Compound, Case, Method, Remark, Mean static electronic polarizability [Å³]
gaseous Ti(OMe)4(AsH3), name: (arsine)tetramethoxotitanium, ωB97M-V without VV10//ωB97X-D3(BJ), not checked against measurements, 21.4